First-principles data

Formula  Case  Functional  Film thickness t between the outermost non-hydrogen atom centers [Å]  d_min (non-H atoms only) [Å]
lonsdaleite silicon(11-20) surface  hydrogen-terminated film, 5.7 Å thick  DFT (PBEsol)  3.796  2.342